Computed values

NiAs-type ScTe, Pb substitutional on Sc (Pb_Sc), 1 in 24 / DFT-HSE06 / average DOS within approximately ±0.4 eV of the Fermi level 0.527 states/eV per atom
PdPt3Ge2 in Pmc21 / DFT-r2SCAN / volume per atom 15.5 Å³ per atom
MoSe5Te3VW2 in Pm, #6 / r2SCAN-L (remark: doubtful: it includes the strain energy of another functional's geometry) / mixing energy relative to Mo3VSe5Te3 and W3VSe5Te3 in the Pm structure -2.721 meV atom⁻¹
Co2CrS4 in P-42m, #111 / DFT (LDA) (remark: doubtful) / volume per atom 17.0 Å³ per atom
HfS2Se4Sn2 in C2/m, #12, isolated sheet, 2 layers / DFT-r2SCAN / ionization energy 6.17 eV
InSnBr3 in R3c, (11-20) surface, 15.9 Å film / DFT-r2SCAN / electron affinity χ 3.47 eV
Ga4S2SeTe, isolated sheet / DFT-HSE06 / calculated width of the largest electronic gap close to E_F 2.437 eV / calculated HOMO-LUMO energy gap ΔE_HL 2.437 eV
4H-Ge, Mo on a lattice site (Mo_Ge) (site 2 of 2), 1 in 32 / optB88-vdW / cell spin magnetic moment 2.059 μB / maximum site-projected spin moment 1.611 μB
(100)-oriented FSe2SrY surface in P4/nmm, #129, 4.1 Å film / DFT-HSE06 (remark: doubtful: it includes the strain energy of another functional's geometry) / E_surf 0.48 J/m²
CoPt3 in I4/mmm, (100) surface, 5.7 Å film / BEEF-vdW / work function 5.44 eV
C2Hf3N2Zr5 in C2, #5 / OFR2 / average DOS within approximately ±0.4 eV of the Fermi level 0.507 states/eV per atom
GeSSe7Sn3 in Cm, #8, P substitutional on Se (P_Se) (site 6 of 7), 1 in 21 / r2SCAN+D3(BJ) / substitutional energy 2.00 eV
Al3Ir in P63/mmc, #194, Ga substitutional on Ir (Ga_Ir), 5.56% Ga / DFT-HSE06 / average DOS within approximately ±0.4 eV of the Fermi level 0.157 states/eV per atom
Cr4CuSe8Zn in F-43m, #216 / PET-OMat-S (machine-learned potential) / mixing energy relative to CuCr2Se4 and ZnCr2Se4 in the Fd-3m structure -2.183 meV atom⁻¹
Ga2Pt9Y in P4/mmm, #123, neutral missing Pt atom (v_Pt) (site 4 of 4), 24-atom cell / DFT (LDA) / average DOS within approximately ±0.4 eV of the Fermi level 0.587 states/eV per atom
Mg3S4Se2Zn3 in P3m1, #156 / MACE-MPA-0 (machine-learned potential) / C44 17.39 GPa / Hill-averaged Poisson ratio 0.330
Ta3NbCo8 in P-4m2, Mo substituting for Ta (next to 12 Co and 4 Ta), 1 in 6 / DFT-r2SCAN / average DOS within approximately ±0.4 eV of the Fermi level 0.992 states/eV per atom / spin polarization P close to the Fermi level -4.86 % / cell spin magnetic moment 26.32 μB / maximum site-projected spin moment 1.586 μB
WMo2Ge3Si3 in Cm, neutral Ge vacancy (next to 3 Mo, 5 Si and 2 W), 27-atom cell, from the pure elements / DFT-r2SCAN / formation energy 2.37 eV
Cu2GeSe3 in Cmc21, S substituting for Se (next to 3 Cu and 1 Ge), 1 in 18 / DFT (LDA) / calculated HOMO-LUMO energy gap ΔE_HL 0.053 eV
Cu2IrNi2Ta in Imm2, #44 / DFT-r2SCAN / average DOS within approximately ±0.4 eV of the Fermi level 0.704 states/eV per atom / mixing energy relative to TaIrCu4 and TaIrNi4 in the F-43m structure 20.75 meV atom⁻¹
AsP, Ge substitutional on As (Ge_As) in a sheet, 1 in 24 / r2SCAN+D3(BJ) / work function 5.34 eV
Mn3Co4Ga in I4/mmm, (100) surface, 6.0 Å film / DFT-HSE06 / calculated E_g 0.00 eV
CsRbMg2Sb2 in P4mm / r2SCAN+D4 / calculated width of the largest electronic gap close to E_F 1.323 eV / calculated HOMO-LUMO energy gap ΔE_HL 1.323 eV
Zr2IBr5 in Amm2, S substituting for I, 1 in 4 / HSE06+D3(BJ) (remark: doubtful) / calculated width of the largest electronic gap close to E_F 0.913 eV